First-principles data

Ta3Te2 [I4/mmm] | rev-vdW-DF2 | theoretical energy band gap: 0.00 eV
Lu2ZrO5, (001)-oriented film, about 11 Å thick (on the ordered crystal's own axes), with Y for the outermost Lu | PBEsol | theoretical energy band gap: 3.14 eV
FePd3Cu [Cmcm], (100) surface, 3.9 Å film | LDA+SOC | theoretical energy band gap: 0.00 eV
CaB2C2(100) [I4/mcm], 10.7 Å film | revTPSS | theoretical energy band gap: 1.31 eV
potassium manganese chloride(010) [P2_1/m], 7.8 Å film | EV93 (remark: not the ground state) | theoretical energy band gap: 2.64 eV
In3Al2N4As(11-20) [R3m], 7.0 Å film | r2SCAN+SOC | theoretical energy band gap: 0.50 eV
Cu4ZnHgGe2Se6Te2 [Amm2] | MN15 | theoretical energy band gap: 1.83 eV
stannite Cu2HgGeS4(100), 8.2 Å film | r2SCAN | theoretical energy band gap: 0.00 eV; vs expt.: bulk Cu2HgGeS4 (high-temperature orthorhombic, Pmn21): band gap = 1.6 eV
SnP2O6F2 [P-3], sheet, 2 layers | HLE17 | theoretical energy band gap: 5.10 eV
Al2O3 [P21/c], (001) surface, 7.5 Å film | HSE06 | theoretical energy band gap: 4.29 eV; vs expt.: bulk Al2O3 (phase not stated): band gap = 9.0 eV (bulk)
Y3Ir2NiAl3(10-10) [P-62m], 17.9 Å film | HSEsol | theoretical energy band gap: 0.00 eV
Tb2B2C3 [Cmmm] | HSE06 | theoretical energy band gap: 0.00 eV
CaCuSn(10-10) [P-62m], 6.4 Å film | HSE06 | theoretical energy band gap: 0.00 eV
TiNbSb(100) [I4mm], 5.3 Å film | PBEsol | theoretical energy band gap: 0.00 eV
Ti4CoSn [P4/mcc], (101) surface, 4.0 Å film | HSE06 | theoretical energy band gap: 0.00 eV
GeSiC2(100) [Ama2], 10.6 Å film | HSE06 (remark: doubtful: the cells may differ in a second way, such as a distortion that only some of them made, so their differences needn't come from the stated change) | theoretical energy band gap: 0.00 eV